Calculated properties

| crystal | system | functional | remark | result |
|---|---|---|---|---|
| polar Pca2₁ Hf0.25Zr0.75O2 containing Gd on 12.5% of cation sites together with compensating O-site vacancies on 3.12% of O sites | zero stress, single Zr21Hf7Gd4O62 SQS, single domain, axis 1 ∥ long axis, axis 3 ∥ P (fluorite reference) | GGA-PBEsol | not checked against measurements; the polar phase is strongly distorted; a more distorted form of the stress-free polar phase is lower; linear only in small strains | elastic tensor component C11 303 GPa; elastic tensor component C22 371 GPa; elastic tensor component C33 362 GPa; elastic tensor component C23 124 GPa; elastic tensor component C13 90 GPa; elastic tensor component C12 108 GPa |
| polar orthorhombic (Pca21) Hf0.5Zr0.5O2 with Ce on 6.25% of the cation sites | (111) film at 0% biaxial strain, one quasi-random Hf15Zr15Ce2O64 cell, single domain, axis 1 the long one and 3 along the polarization as counted from fluorite | DFT-LDA | not checked against measurements | elastic tensor component C11 401 GPa; elastic tensor component C22 400 GPa; elastic tensor component C33 383 GPa; elastic tensor component C23 140 GPa; elastic tensor component C13 133 GPa; elastic tensor component C12 167 GPa |
| wurtzite GaN co-doped with Be (12.5% of cation sites) and Hf (12.5% of cation sites) | stress-free, Ga36Be6Hf6N48 SQS supercell, one configuration, monodomain | HSE | not checked against measurements | elastic tensor component C11 324 GPa; elastic tensor component C12 134 GPa; elastic tensor component C13 119 GPa; elastic tensor component C33 290 GPa; elastic tensor component C44 92 GPa |
| polar orthorhombic ZrO2 whose cation sites are 3.12% Gd and 3.12% Sc, with 1.56% of the O sites vacant to compensate | zero stress, single Zr30GdScO63 SQS, single domain, axis 1 ∥ long axis, axis 3 ∥ P (fluorite reference) | r²SCAN | not checked against measurements | elastic tensor component C11 339 GPa; elastic tensor component C22 374 GPa; elastic tensor component C33 374 GPa; elastic tensor component C23 126 GPa; elastic tensor component C13 104 GPa; elastic tensor component C12 135 GPa |